compound  symmetry  case  functional  remark  result
NH₂/NH-terminated β-Si₃N₄(0001) (6.0 NH₂/nm², 6.0 NH/nm²)  -  etch step (*N)2(*NH)SiH + HCl(g) → (*N)2(*NH)SiCl + H2(g) (HCl replacing H), 1.50 nm² supercell  HSE06-D3(BJ)//r2SCAN+rVV10 with a ωB97M-V cluster correction  not checked against measurements; a proton is already shared or passed in the adsorbed state  energy of adsorption before reaction (negative = favourable) -1.04 eV
isolated Ti adatom at a close-packed step edge of V(110)  -  -  transition-state theory on r2SCAN+rVV10 with PBEsol's prefactor  this method missed its lab check on barriers; the prefactor is assumed, and may be tenfold off  rate constant k(25 °C) per path for descent of the step by the exchange mechanism 0.22 s⁻¹; rate constant k(100 °C) per path for descent of the step by the exchange mechanism 100 s⁻¹; rate constant k(250 °C) per path for descent of the step by the exchange mechanism 110000 s⁻¹; rate constant k(400 °C) per path for descent of the step by the exchange mechanism 5.1e+06 s⁻¹
HfSi2  Cmcm  free-standing 0.47 nm diameter [100] nanowire, 4 atoms per repeat, as HfSi3, 300 K, current along the wire  r²SCAN  not checked against measurements; magnetic here, unlike the bulk, perhaps spuriously  ballistic conductance 2.00 G₀; specific ballistic conductance Gb/A 0.876 ×10¹⁵ S/m²; ratio of ballistic conductance per cross-sectional area to that of the bulk 2.40; σ/σ_bulk (same constant τ) 3.01; percentage of ballistic conductance carried by majority-spin electrons 50 %
CHC(O)CO/Ir(100)  -  -  optB88-vdW//rev-vdW-DF2  the same calculation in rev-vdW-DF2 missed its lab check  ΔEf (vs. CH₄(g), H₂O(g), H₂(g)) 3.85 eV
initially clean α-MoO₃(010) surface after adsorption of 5.4 HBr molecules per nm²  -  reaction HBr(g) → HBr(surface, split or whole), surface unit cell of 1.29 nm²  HSE06//r2SCAN+rVV10  not checked against measurements; a rebuilt layer, which a real surface needn't reach; the slab may be too thin  mean energy of reaction for building up this coverage from zero -0.27 eV; mean energy of reaction for raising the coverage from 3.1 per nm² to this value -0.31 eV
wurtzite ZnO  -  migration of the Be(Zn)–Va(Zn) pair, path: the lowest for long-range travel, charge -2  r²SCAN  a rival form or path lies close; not checked against measurements  lowest eigenvalue of the saddle-point elastic dipole tensor relative to the orientation-averaged ground state (positive for lattice expansion) 5.6 eV; intermediate principal value of the saddle-point elastic dipole tensor relative to the orientation-averaged ground state (positive = expansive) 6.8 eV; highest principal value of the activation elastic dipole tensor (saddle point minus orientation-averaged ground state, positive for expansion) 8.8 eV
(101) surface of α-cristobalite SiO₂ with 4.9 Q³ silanols/nm²  -  band of the Si-O stretch of OH bonded to Hf and Si (one mode per cell) at the reacting site after the step O-HfBr3* + H2S → O-HfBr2(SH)* + HBr (earlier: HfBr4 binds at O-H and loses Br as HBr), 1.6 nm² supercell  rev-vdW-DF2  not checked against measurements; the product may have lower forms  absolute IR intensity A per cell (E-field perpendicular to the surface) 59 km/mol
silicon-germanium bond oxidation by an aqueous etchant of H₂O₂ plus HCl in the Si(OH)₃-GeH₃ cluster used to model SiGe  -  multi-step oxidation pathway, 3 extra explicit waters, 1 mol L⁻¹ pre-associated etchant  ωB97M-V/SMD//B3LYP-D4  this method missed its lab check; ωB97M-V's barriers for Ge and SiGe are far above those from measured etch rates  gas-phase electronic contribution to ΔG‡ at 25 °C -19.1 kJ mol⁻¹; continuum solvation contribution to the Gibbs energy of activation at 25 °C 52.7 kJ mol⁻¹; vibrational zero-point term in the activation Gibbs energy at T = 25 °C 3.9 kJ mol⁻¹; thermal enthalpy correction to ΔG‡ (excluding ZPE) at 25 °C -2.7 kJ mol⁻¹; activation entropy term −TΔS‡ at 25 °C 59.4 kJ mol⁻¹
single adatom of Al on a one-layer-thick MoTe₂ sheet  -  -  HSE06+D3(BJ)//r2SCAN+rVV10  the same calculation in r2SCAN+rVV10 missed its lab check on metal adatoms; D3's coefficients switch near this geometry  adsorption energy relative to the free atom (negative = bound) -1.829 eV
diamond(100)-(2×1), with one H on each dimer atom, after replacing 1.0 H per nm² by Cl  -  surface unit cell of 1.01 nm²  RPBE//r2SCAN+rVV10  r2SCAN+rVV10 missed its lab check on level shifts  ΔE_vac vs. the unmodified surface (referenced to the potential deep in the slab) 0.40 eV
wurtzite GaN  -  B(Ga)–Va(Ga), charge 0, C1 symmetry, local vibrational mode: the 4th highest of 6, in a phonon gap  r²SCAN  its lab check passed, but had no case like this; the ground state's spin is unsure  wave number within the harmonic approximation 456 cm-1; harmonic LVM frequency for ¹⁰B instead of ¹¹B at the defect B site 460 cm-1
fluorinated m-ZrO₂(1̄11) with 18.0 F/nm²  -  ligand transfer F* + AlCl2(CH3) → Cl* + AlFCl(CH3), which hands Cl to a top Zr atom (originally bonded to 5 F and 3 O), surface unit cell of 1.33 nm²  RPBE//r2SCAN+rVV10  not checked against measurements; the starting site has a lower form; the surface is metastable, as it has a lower form  adsorption energy of the reactant in the initial state, negative when bound -0.03 eV; ΔE_rxn (separated reactants → separated products) 0.32 eV; E(adsorbed products) − E(separated reactants) 0.18 eV; E_des of the gaseous product 0.14 eV
fluorinated monoclinic HfO₂(1̄11) surface (18.3 F/nm²)  -  surface Hf atom (bonded to 3 O and 4 F, and to O of the adsorbate; 2.1 Å below the adsorbate-free surface's top heavy atom) beside intact adsorbed acetone, surface concentration Γ = 0.76 nm⁻²  r2SCAN on r2SCAN+rVV10 geometries  the surface is metastable, as it has a lower form; a bond of the surface opens  net Bader charge of the hafnium atom in the ground state 2.74 e; final-state Bader charge of Hf, including the core-hole charge 2.91 e
amorphous multicomponent oxide with In, Ga and Zn cations in a mole ratio of 2:1:3  -  O atom (bonded to 2 In, 1 Ga and 1 Zn; 2.77 Å from the defect) at an O vacancy holding one H (charge -1; as H on metal; the missing O was bonded to 2 In and 1 Ga; nearest metals In at 1.9 Å, Ga at 1.9 Å, In at 2.4 Å, Zn at 2.6 Å and Zn at 3.3 Å)  r²SCAN  such values missed their lab check; a learned potential made the glass; it may ionize in a larger cell; metals trap two of the electrons, and in HSE06 such forms are almost never as stable as charge +1  ¹⁷O quadrupole coupling C_Q (eQV_zz/h) -2.57 MHz; quadrupole asymmetry parameter η 0.85
CF₃C(O)₂CC(CF₃)O/Rh(100)  -  -  rev-vdW-DF2  -  Bader charge on the adsorbate (net) -1.57 e; ΔΦ (after minus before adsorption) at one adsorbate per 1.82 nm² 0.45 eV; highest unscaled harmonic adsorbate frequency ω_max 1338 cm-1
a-HfO₂/a-InGaZn₄O₇ stack  -  O atom (bonded to 3 Zn at 1.94 to 2.08 Å and 1 In at 2.21 Å; 4.9 Å from the defect's centre; 3.3 Å into the amorphous InGaZn4O7 from the interface) at an O vacancy with added N (charge +2; spin moment 1 μB; 0.6 Å into the amorphous HfO2 from the interface) in a stack  HSE  one small model of the interface; includes a wider rearrangement of the stack  IAO-derived net atomic charge q(O) in the ground state -1.21 e